Simulation summary

At the WC level, AgHg2AlS4 (I-42m) (remark: doubtful) shows a hole effective mass (harmonic mean over directions) of 1.108 mₑ.
At the r²SCAN level, RbCsMgCl<sub>4</sub> (I4mm) shows an a-axis lattice constant of 5.051 Å, a c-axis lattice parameter of 16.63 Å, a mass density of 3.008 g cm⁻³, an average nearest-neighbor distance ⟨d<sub>NN</sub>⟩ of 2.768 Å and a ⟨d<sub>NN</sub>⟩ for Cl of 2.516 Å.
According to rMS-RPBEl, HfSeTe (P3m1) has a mean density of states in a window of roughly ±0.2 eV centred on E<sub>F</sub> of 0.152 states/eV per atom and an average Fermi velocity of 3.262 10⁵ m/s.
At the r²SCAN level, VPd2Zn (P4/mmm) (on the lattice of VNi2Zn) shows a minimum optical phonon frequency ω<sub>min</sub> at the Γ point (imaginary modes negative) of 147.4 cm-1.
According to HSE06, CaPdCu<sub>2</sub> (R3m) has a calculated band gap of 0.0 eV.
At the r²SCAN+rVV10 level, TiPt<sub>2</sub>S<sub>2</sub>Se<sub>4</sub> (P3m1) shows a volume per atom of 21 A^3/atom.
At the HSE06 level, Y<sub>3</sub>CoAl<sub>3</sub>Sn<sub>2</sub> (P-62m) shows a minimum optical phonon frequency ω<sub>min</sub> at the Γ point (imaginary modes negative) of 111.4 cm-1.
At the LDA level, PdO<sub>2</sub> (R-3m) shows a calculated band gap of 1.1 eV.
According to AM05, La<sub>3</sub>FeBi (R3m) (biaxially strained by +2% in the (0001) plane) (remark: without LO-TO splitting) has a highest Γ-point phonon frequency of 130 cm-1.
At the r²SCAN level, Cs<sub>2</sub>Rb<sub>2</sub>AuI<sub>3</sub> (Cmmm) (remark: doubtful) shows a hole effective mass (harmonic mean over directions) of 2.587 mₑ.
At the HSE06 level, PbBi<sub>2</sub>HfO<sub>6</sub> (R3) shows a volume per atom of 16 A^3/atom.
At the HISS+SOC level, ordered ZnGe<sub>0.5</sub>Si<sub>0.5</sub>N<sub>2</sub> (I-42m) shows a calculated band gap of 4.2 eV.
At the evGW0@r²SCAN level, Ba2Te2SeS (P1) shows a calculated band gap of 2.0 eV.
According to r²SCAN, YScIn<sub>2</sub>N<sub>4</sub> (P4/mmm) (biaxially strained by +2.4% in the (001) plane) has an E<sub>strain</sub> of 14.44 meV atom⁻¹ and a mean in-plane stress (negative in compression) of 7.030 GPa.
In the lab, unstrained ZnS (phase not stated) shows a thermal conductivity of 0.26 W/(cm K), or 26 W/(m K) (300 K). In the lab, unstrained ZnS (sphalerite, F-43m) shows a thermal conductivity of 26.6 W/(m K) (single crystal, 273 K). In the lab, unstrained ZnS (wurtzite, P63mc) shows a thermal conductivity of 27 W/(m K) (in the basal plane). At the PET-OMat-S (machine-learned potential) level, 4H-ZnS (biaxially strained by +1.2% in the (0001) plane) shows an average lattice thermal conductivity at 300 K of 22.41 W/m-K, a κ<sub>lat</sub> ⊥ c at 300 K of 22.96 W/m-K, a c-axis phonon thermal conductivity κ<sub>ph</sub> at T = 300 K of 21.30 W/m-K and a mean κ<sub>lat</sub> of the monoisotopic crystal at T = 300 K of 23.80 W/m-K.
According to r²SCAN+SOC, Mo<sub>3</sub>Au<sub>2</sub> (I4/mmm) (lattice parameters set to Ta<sub>3</sub>Au<sub>2</sub> values) has a mean density of states in a window of roughly ±0.2 eV centred on E<sub>F</sub> of 0.669 states/eV per atom.